Calculated properties

At the HSE06-D3(BJ)//r²SCAN+rVV10 level, the etch step (*O)3Si(OSi(CH3)3) + HCl(g) → (*O)2SiCl(OSi(CH3)3) + *OH (HCl breaking the Si-O back bond) on amorphous SiO2 with 2.1 OSiMe3 and 2.1 OH per nm² (at the Si that starts bonded to O at 1.59, O at 1.61, O at 1.65 and O at 1.65 Å, whose 1.65 Å bond breaks, 1.45 nm² cell) (remark: not checked against measurements; one patch of a glass that a learned potential made; one site of one small amorphous model) shows an energy of adsorption before reaction (negative = favourable) of -0.36 eV and an energy change on forming the product from the separated reactants of -0.95 eV. According to ωB97M-V//r²SCAN+rVV10, the etch step (*Si)2(*SiF)SiF + HF(g) → (*Si)2SiF2 + *SiHF (HF breaking the Si-Si dimer bond) on Si(100)-(2×1), with one F on each dimer atom (1.18 nm² cell) (remark: not checked against measurements) has an adsorption energy of the reactant in the initial state, negative when bound of -0.31 eV and an energy of the product relative to the separated reactants of -1.73 eV.